| formula | space group | case | functional | remark | E_form [eV] |
|---|---|---|---|---|---|
| alpha-iron(II) sulfate | Cmcm, No. 63 | neutral missing iron atom (V_Fe), 36-atom supercell, elemental reference states | HSE06 hybrid DFT | doubtful: it includes the strain energy of another functional's geometry | 4.07 |
| Na2MnSiSe4 | P-4, No. 81 | neutral missing manganese atom (V_Mn) (site 2 of 2), 32-atom supercell, elemental reference states | r2SCAN meta-GGA | - | 3.06 |
| Ca3Pd7Ag2 intermetallic | C2/m, No. 12 | neutral missing calcium atom (V_Ca) (16-fold site), 36-atom supercell, elemental reference states | r2SCAN+SOC | doubtful: it includes the strain energy of another functional's geometry | 3.11 |
| potassium tetraiodoaurate (KAuI4) | P21/c, No. 14 | neutral hydrogen interstitial (H_i), 24-atom supercell, elemental reference states | r2SCAN+rVV10 | doubtful: it includes the strain energy of another functional's geometry | 0.70 |
| SnSi2 (tin silicide) | Pm, No. 6 | neutral missing silicon atom (V_Si) (site 3 of 8), supercell of 24 atoms, under tin-rich conditions | optB88-vdW | - | 1.66 |
| Pd9CuIn2 intermetallic | P4/mmm, No. 123 | neutral missing palladium atom (V_Pd) (site 1 of 4), 24-atom supercell, elemental reference states | rVV10 | doubtful: it includes the strain energy of another functional's geometry | 0.66 |
| Cd3ZnSTe3 | Amm2, No. 38 | neutral tellurium-on-sulfur antisite (Te_S), 32-atom supercell, elemental reference states | PET-MAD-S 1.6+D3(BJ) (machine-learned potential) | - | 0.16 |
| Zn3AsBr2I | Pm, No. 6 | neutral iodine self-interstitial (I_i), 28-atom supercell, elemental reference states | r2SCAN+D4 | - | 1.08 |
| Ga6AlP3As4 | Imm2, No. 44 | neutral missing gallium atom (V_Ga) (site 6 of 6), 28-atom supercell, elemental reference states | DFT (PBEsol) | - | 3.78 |
| IrCoNiAl3 intermetallic | Amm2, No. 38 | neutral missing aluminum atom (V_Al) (next to 6 Al, 2 Co, 2 Ir and 4 Ni), 24-atom supercell, elemental reference states | DFT (PBEsol) | - | 2.73 |
| Bi5SbTe9 | P3m1 | neutral Bi vacancy (site 1 of 5), 45-atom cell, from the pure elements | r2SCAN+D3(BJ)-ATM+SOC | - | 2.43 |
| CuGaBr4 (copper gallium bromide) | I-4, No. 82 | neutral gallium-on-copper antisite (Ga_Cu), 30-atom supercell, elemental reference states | r2SCAN meta-GGA | - | 0.28 |